Au7Pt5Sr (Imm2); r²SCAN; formation energy: -0.24 eV per atom
La3N2Cl (P63/mmc); r²SCAN; formation energy: -1.75 eV per atom
Zn2PdMgY4 (R-3m); r²SCAN; formation energy: -0.44 eV per atom
Co3Dy2Si5 (Ibam); r²SCAN; formation energy: -0.72 eV per atom
Cd2Cs6O5 (Cm); r2SCAN+rVV10; formation energy: -1.26 eV per atom
Ru5TaSc2B2 (P4/mbm); r²SCAN; formation energy: -0.64 eV per atom
NiTaTi (Fmmm); r²SCAN; formation energy: -0.26 eV per atom
BaSnGe (P3m1); r²SCAN; formation energy: -0.65 eV per atom
VNbCTe2 (P3m1); r2SCAN+rVV10; formation energy: -0.51 eV per atom
KCmS2 (R-3m); r2SCAN+rVV10; formation energy: -2.08 eV per atom
KOCN (Ima2); r²SCAN; formation energy: -1.08 eV per atom
MnCu2LiCl6 (C2/c); r2SCAN+U; formation energy: -1.23 eV per atom
Sn3YLa12 (P4/mmm); r²SCAN; formation energy: -0.39 eV per atom
Sn7Co3 (Im-3m); r²SCAN; formation energy: 0.12 eV per atom
InCu2Ca8 (C2/m); r²SCAN; formation energy: -0.10 eV per atom
Yb3Ir4Ge13 (Pm-3n); r²SCAN; formation energy: -0.47 eV per atom
MoTa3SeS7 (R3m); r2SCAN+rVV10; formation energy: -1.12 eV per atom
FrICl2 (R-3m); r2SCAN+rVV10; formation energy: -1.36 eV per atom
GaNi6Zr2 (P-3m1); r²SCAN; formation energy: -0.41 eV per atom
HfVPd14 (P4/mmm); r²SCAN; formation energy: -0.31 eV per atom
Y2MgRu2 (Immm); r²SCAN; formation energy: -0.26 eV per atom
AlFe14V (Cmmm); r²SCAN; formation energy: -0.08 eV per atom
Ba9Ge3N2 (P-3m1); r²SCAN; formation energy: -0.58 eV per atom
Mo2Ta5Ti5 (C2/m); r²SCAN; formation energy: -0.01 eV per atom